amorphous Ga-Zn oxide (Ga:Zn = 5:1), O atom (bonded to 4 Ga at 1.89 to 2.04 Å), defect-free, quenched sample 8 | LAK on r²SCAN geometries (remark: such values missed their lab check; a learned potential made the glass) | quadrupole coupling C_Q of ¹⁷O: 1.58 MHz
Si(100)-(2×1):Cl with Cl–Si–Si–Cl dimers, C atom (in C4H11O3P; bonded to 2 H and 2 C; C-C 1.53 Å) of reacted BuPO3H2 (bonded to the surface, from which Cl came loose), coverage 0.42 per nm² | HSE06 ΔSCF on r²SCAN+rVV10 geometries (remark: its lab check passed, but had no case like this; other products may be lower) | core-level C 1s binding energy (from the vacuum level of the adsorbate-free surface, calibrated to one measured line): 290.72 eV
AsB (F-43m), in shear on (110) along [001], other stresses relaxed | HSE06 on r²SCAN geometries (remark: the same calculation in r2SCAN missed its lab check) | ideal shear strength (estimated at r2SCAN's peak strain): 32.6 GPa
thermal ALD of Ir on Ir(100) from Ir(C2H4)2(acac), then Si2H6, doses: 10 Pa for 2 s then 100 Pa for 10 s, with 5 s purges, acac: acetylacetonate | a mean-field microkinetic model on optB88-vdW//rev-vdW-DF2 (worse than guessing on published processes) (remark: this model missed its lab check; the precursor already loosens a ligand as it lands; the model has no sink for the precursor's carbon, so any that stays limits growth; no growth of Ir, with solid SiO2 favoured; that may be false, as this functional puts deposition too far uphill) | net Ir growth per cycle (100 °C): 0.00 atoms/nm²